{"compound": "CdZr", "space_group": "P4/nmm, no. 129", "system": "after r2SCAN structural relaxation", "method": "r2SCAN", "product ρλ of resistivity and mean free path (constant mean free path, along a) [×10⁻¹⁶ Ω m²]": 11.1, "product ρλ of resistivity and mean free path (constant mean free path, along c) [×10⁻¹⁶ Ω m²]": 21.9, "product ρλ of resistivity and mean free path (constant mean free path, from the conductivity's mean over directions) [×10⁻¹⁶ Ω m²]": 13.3}
{"compound": "HgNa", "space_group": "Cmcm, no. 63", "system": "geometry optimized at the r²SCAN level, axis convention c < a < b", "method": "r2SCAN", "product ρλ of resistivity and mean free path (constant mean free path, along a) [×10⁻¹⁶ Ω m²]": 15.4, "product ρλ of resistivity and mean free path (constant mean free path, along b) [×10⁻¹⁶ Ω m²]": 32.6, "product ρλ of resistivity and mean free path (constant mean free path, along c) [×10⁻¹⁶ Ω m²]": 14.0, "product ρλ of resistivity and mean free path (constant mean free path, from the conductivity's mean over directions) [×10⁻¹⁶ Ω m²]": 18.0}
{"compound": "HfSb", "space_group": "Cmcm, no. 63", "system": "crystal structure from r²SCAN, cell edges a, b, c in order of increasing length", "method": "r2SCAN", "product ρλ of resistivity and mean free path (constant mean free path, along a) [×10⁻¹⁶ Ω m²]": 26.9, "product ρλ of resistivity and mean free path (constant mean free path, along b) [×10⁻¹⁶ Ω m²]": 30.8, "product ρλ of resistivity and mean free path (constant mean free path, along c) [×10⁻¹⁶ Ω m²]": 26.8, "product ρλ of resistivity and mean free path (constant mean free path, from the conductivity's mean over directions) [×10⁻¹⁶ Ω m²]": 28.1}
{"compound": "AuCu3-type Sn3Y", "space_group": "Pm-3m, no. 221", "system": "after r2SCAN structural relaxation", "method": "r2SCAN", "product ρλ of resistivity and mean free path (constant mean free path) [×10⁻¹⁶ Ω m²]": 9.11}
{"compound": "Sb4Zr5", "space_group": "P63/mcm, no. 193", "system": "after r2SCAN structural relaxation", "method": "r2SCAN", "product ρλ of resistivity and mean free path (constant mean free path, along a) [×10⁻¹⁶ Ω m²]": 26.1, "product ρλ of resistivity and mean free path (constant mean free path, along c) [×10⁻¹⁶ Ω m²]": 12.4, "product ρλ of resistivity and mean free path (constant mean free path, from the conductivity's mean over directions) [×10⁻¹⁶ Ω m²]": 19.1}
{"compound": "A15 V3Ir", "space_group": "Pm-3n", "system": "r2SCAN structure", "method": "r2SCAN", "product ρλ of resistivity and mean free path (constant mean free path) [×10⁻¹⁶ Ω m²]": 13.8}
{"compound": "LiIr", "space_group": "P-6m2", "method": "HSE06", "remark": "not checked against measurements", "product ρλ of resistivity and mean free path (constant mean free path, along a) [×10⁻¹⁶ Ω m²]": 5.43, "product ρλ of resistivity and mean free path (constant mean free path, along c) [×10⁻¹⁶ Ω m²]": 1220, "product ρλ of resistivity and mean free path (constant mean free path, averaged over directions) [×10⁻¹⁶ Ω m²]": 8.13}
{"compound": "1T'-TaTe2", "space_group": "C2/m", "system": "r2SCAN structure, axes b < c < a", "method": "PBEsol", "remark": "without dispersion, so weakly bound layers or chains may lie too far apart", "product ρλ of resistivity and mean free path (constant mean free path, from the conductivity's mean over directions) [×10⁻¹⁶ Ω m²]": 39.8}
{"compound": "CrB-type AlHf", "method": "LAK", "remark": "not checked against measurements", "product ρλ of resistivity and mean free path (constant mean free path, along a) [×10⁻¹⁶ Ω m²]": 7.08, "product ρλ of resistivity and mean free path (constant mean free path, along b) [×10⁻¹⁶ Ω m²]": 21.1, "product ρλ of resistivity and mean free path (constant mean free path, along c) [×10⁻¹⁶ Ω m²]": 19.6, "product ρλ of resistivity and mean free path (constant mean free path, averaged over directions) [×10⁻¹⁶ Ω m²]": 12.5}
{"compound": "La5Ru2", "space_group": "C2/c, no. 15", "system": "crystal structure from r²SCAN, cell edges b, c, a in order of increasing length", "method": "LAK", "product ρλ of resistivity and mean free path (constant mean free path, from the conductivity's mean over directions) [×10⁻¹⁶ Ω m²]": 29.9}
{"compound": "AgLi2Pb", "space_group": "F-43m, no. 216", "system": "after r2SCAN structural relaxation", "method": "r2SCAN", "product ρλ of resistivity and mean free path (constant mean free path) [×10⁻¹⁶ Ω m²]": 12.9}
{"compound": "BiCaCu", "space_group": "P63/mmc, no. 194", "system": "after r2SCAN structural relaxation", "method": "r²SCAN + spin-orbit coupling", "remark": "without dispersion, so weakly bound layers or chains may lie too far apart; its Fermi surface is small, so slight doping could change this greatly; it has a gap, or nearly one, in some functional, so may be no metal", "product ρλ of resistivity and mean free path (constant mean free path, along a) [×10⁻¹⁶ Ω m²]": 180, "product ρλ of resistivity and mean free path (constant mean free path, along c) [×10⁻¹⁶ Ω m²]": 816, "product ρλ of resistivity and mean free path (constant mean free path, from the conductivity's mean over directions) [×10⁻¹⁶ Ω m²]": 243}
{"compound": "Ru3Sn7", "space_group": "Im-3m, no. 229", "system": "after r2SCAN structural relaxation", "method": "r2SCAN", "product ρλ of resistivity and mean free path (constant mean free path) [×10⁻¹⁶ Ω m²]": 25.6}
{"compound": "Ag2InMg", "space_group": "Fm-3m, no. 225", "system": "after r2SCAN structural relaxation", "method": "r²SCAN + spin-orbit coupling", "remark": "the lattice has imaginary phonons at 295 K in one or more functionals", "product ρλ of resistivity and mean free path (constant mean free path) [×10⁻¹⁶ Ω m²]": 12.2}
{"compound": "η-Ni3Ti", "system": "after r2SCAN structural relaxation", "method": "r2SCAN", "product ρλ of resistivity and mean free path (constant mean free path, along a) [×10⁻¹⁶ Ω m²]": 62.0, "product ρλ of resistivity and mean free path (constant mean free path, along c) [×10⁻¹⁶ Ω m²]": 33.5, "product ρλ of resistivity and mean free path (constant mean free path, from the conductivity's mean over directions) [×10⁻¹⁶ Ω m²]": 48.3}
{"compound": "Cd2Lu", "space_group": "P6/mmm, no. 191", "method": "LAK", "remark": "not checked against measurements; the lattice has imaginary phonons at 295 K in one or more functionals", "product ρλ of resistivity and mean free path (constant mean free path, along a) [×10⁻¹⁶ Ω m²]": 13.1, "product ρλ of resistivity and mean free path (constant mean free path, along c) [×10⁻¹⁶ Ω m²]": 7.68, "product ρλ of resistivity and mean free path (constant mean free path, averaged over directions) [×10⁻¹⁶ Ω m²]": 10.6}